DFT results

* a-InGaZnO4 (6.9 OH/nm²), band of the Ga-O stretch of O bonded to two Ga and two Zn (one mode per cell) at the reacting site before the step O-H* + O-ZnEt* → (O)2Zn* + C2H6 (earlier: ZnEt2 binds at O-H and loses Et as C2H6), cell area 1.2 nm²: rev-vdW-DF2 (remark: such values missed their lab check in r2SCAN+rVV10; one small patch, and a learned potential made the glass; less sure, as it couples to atoms that were held) band position (harmonic approximation) 491 cm^-1